First-principles data

cubic GeTe (Fm-3m), neutral Ge vacancy, 32-atom cell by DFT (PBEsol) -> mean outward shift of the defect site's first shell of neighbours 0.005 Å, largest shift of a host atom 0.038 Å
BaTaNb2O6 (Amm2), neutral O vacancy (next to 2 Nb and 2 Ta), 30-atom cell by DFT-LDA -> mean outward shift of the defect site's first shell of neighbours 0.021 Å, largest shift of a host atom 0.455 Å
Mg1 O2 Zn1 (P-4m2), neutral Zn vacancy, 32-atom supercell by DFT (PBEsol) -> mean outward shift of the defect site's first shell of neighbours 0.247 Å, largest shift of a host atom 0.252 Å
GaBAsSb (R3m), neutral As-on-Sb antisite, 28-atom cell by DFT-LDA -> mean outward shift of the defect site's first shell of neighbours -0.125 Å, largest shift of a host atom 0.126 Å
Ca6 Hf1 O8 (Fm-3m), neutral O vacancy (6-fold site), 30-atom supercell by DFT (PBEsol) -> mean outward shift of the defect site's first shell of neighbours 0.036 Å, largest shift of a host atom 0.043 Å
Ge3 Si1 (P3m1), neutral Ge vacancy (site 6 of 6), 32-atom supercell by DFT (PBEsol) -> mean outward shift of the defect site's first shell of neighbours -0.622 Å, largest shift of a host atom 2.149 Å
tetragonal HfO2, neutral Hf vacancy, 24-atom supercell at +1% (001) epitaxial strain by DFT (PBE) -> mean outward shift of the defect site's first shell of neighbours 0.124 Å, largest shift of a host atom 0.203 Å
CoNiSi4 (P4/mmm), neutral Co vacancy, 24-atom cell by DFT (PBEsol) -> mean outward shift of the defect site's first shell of neighbours -0.020 Å, largest shift of a host atom 0.215 Å